Calculated properties

We ran optB88-vdW on the point defect Hf_Zr in L12 zirconium trialuminide (1 of 8 replaced) and found that its electronic density of states near the Fermi level (within about 0.4 eV) is 0.424 states/eV per atom.

We ran mBEEF on the point defect Mn_Ir in Ca2IrRh3 [R-3m] (1 of 4 replaced) and found that its electronic density of states near the Fermi level (within about 0.4 eV) is 0.828 states/eV per atom, its spin polarization near the Fermi level is -0.50 %, its total magnetization of the cell is 5.069 μB and its largest atomic spin magnetic moment is 4.004 μB.

We ran DFT (r2SCAN) on Ag substituting for Pd in Ca2PdCuP2 [P-6m2] (1 in 4) (remark: doubtful) and found that its electronic density of states near the Fermi level (within about 0.4 eV) is 0.184 states/eV per atom.

When the point defect Cu_Au in Mg2Y3Au2AgIn [Cm] (1 of 6 replaced) is calculated with WC, the electronic density of states near the Fermi level (within about 0.4 eV) is 0.686 states/eV per atom.

When Pd3Se4 [C2/m] is calculated with DFT (PBEsol), the electronic density of states near the Fermi level (within about 0.4 eV) is 0.487 states/eV per atom, the Voigt–Reuss–Hill shear modulus is 26.10 GPa, the Young's modulus (Voigt–Reuss–Hill average) is 71.68 GPa, the Poisson's ratio νH in the Hill approximation is 0.373, the aggregate compressional wave velocity VP is 4.025 km/s and the transverse elastic wave velocity in the polycrystal is 1.810 km/s.

We ran hybrid DFT (HSE06) on Ca3InO [Pm-3m] and found that its electronic density of states near the Fermi level (within about 0.4 eV) is 0.438 states/eV per atom.

When the point defect I_S (next to 1 Ca and 3 Mo) in Chevrel phase CaMo6S8 (6.25% I doping) is calculated with DFT (r2SCAN), the electronic density of states near the Fermi level (within about 0.4 eV) is 0.421 states/eV per atom.

When a neutral Mo-on-Pt antisite in MoCo4Pt [F-43m] (24-atom cell) is calculated with r²SCAN-L, the electronic density of states near the Fermi level (within about 0.4 eV) is 1.218 states/eV per atom, the spin polarization near the Fermi level is -42.63 %, the total magnetization of the cell is 24.96 μB and the largest atomic spin magnetic moment is 1.612 μB.

We ran r²SCAN+rVV10 on the point defect Sb_Sn (11-fold site) in LaRhSn5 [P4/mmm] (1 of 20 replaced) (remark: doubtful: the cells may differ in a second way, such as a distortion that only some of them made, so their differences needn't come from the stated change) and found that its electronic density of states near the Fermi level (within about 0.4 eV) is 0.405 states/eV per atom.

We ran hybrid DFT (HSE06) on a neutral Ag-on-Al antisite (next to 3 Ag and 9 Al) in Ag3Al5 [P2/m] (32-atom cell) and found that its electronic density of states near the Fermi level (within about 0.4 eV) is 0.264 states/eV per atom.

We ran DFT (PBEsol) on a neutral La vacancy (next to 3 Ag and 10 Mg) in Mg4La2PtAg [Amm2] (32-atom cell) and found that its electronic density of states near the Fermi level (within about 0.4 eV) is 0.608 states/eV per atom.

We ran DFT (r2SCAN) on the point defect Al_Hf^0 in HfAuAl [P31m] (27 atoms per supercell) and found that its electronic density of states near the Fermi level (within about 0.4 eV) is 0.318 states/eV per atom.